Computed values

rVV10 predicts that PbZnTe2 (R3m) has a hole mass (harmonic mean over directions) of 0.357 m_e.
r2SCAN+D3(BJ) predicts that C11H15CuCl2N2O2 (No. 1) (at 1 GPa) (remark: doubtful) has a mean electron effective mass of 5.42 m_e.